Calculated properties

At the HSE06 level, BaIn2As2 in P63/mmc shows an enthalpy of formation of -0.7 eV atom⁻¹.
At the r²SCAN level, silver(II) oxide in P2/m, no. 10 shows an enthalpy of formation of -0.1 eV atom⁻¹. Measurements on Ag2O2 (P21/c) find a formation enthalpy of -24.3 kJ/mol (single crystal, 298 K).
At the PBEsol level, Be$_{3}$Rh in P6$_{3}$/mmc, no. 194 shows an enthalpy of formation of -0.4 eV atom⁻¹.
At the r²SCAN level, CrAgLiO$_{4}$ in I$\bar{4}$, no. 82 (non-spin-polarized) shows an enthalpy of formation of -1.6 eV atom⁻¹.
At the r²SCAN level, D022 TiAl3 in I4/mmm shows an enthalpy of formation of -0.4 eV atom⁻¹. When it is measured, the formation enthalpy is -142.3 kJ/mol (γ).
At the r²SCAN level, KCuTiS3 in Cmcm shows an enthalpy of formation of -1.3 eV atom⁻¹.
At the r2SCAN+rVV10 level, KScTe2 in R3m shows an enthalpy of formation of -1.5 eV atom⁻¹.
At the r²SCAN level, ZrPbSe$_{3}$ in Pnma, no. 62 shows an enthalpy of formation of -1.1 eV atom⁻¹.
According to LDA, PtIrMoNb in Pmm2, no. 25 has an enthalpy of formation of -0.5 eV atom⁻¹.
According to r²SCAN, Zr$_{4}$V$_{3}$O$_{28}$P$_{5}$ in P$\bar{1}$, no. 2 has an enthalpy of formation of -2.9 eV atom⁻¹.
According to r²SCAN, ZnLaPO in P6$_{3}$mc, no. 186 has an enthalpy of formation of -2.0 eV atom⁻¹.
According to r2SCAN+rVV10, LiCsBrCl in P4/nmm, no. 129 has an enthalpy of formation of -2.1 eV atom⁻¹.
At the r2SCAN+rVV10 level, La2SeI in R-3m shows an enthalpy of formation of -1.7 eV atom⁻¹.
According to r2SCAN+rVV10, Al$_{2}$YAsSe$_{6}$ in Pc, no. 7 has an enthalpy of formation of -1.0 eV atom⁻¹.
According to r²SCAN, yttrium fluoride in Cmcm, no. 63 has an enthalpy of formation of -4.4 eV atom⁻¹. In the lab, YF3 (orthorhombic, Pnma) shows a formation enthalpy of -1718 kJ/mol.
According to r²SCAN, Na2Ca2LuSbF12 in P3 (no spin) has an enthalpy of formation of -3.6 eV atom⁻¹.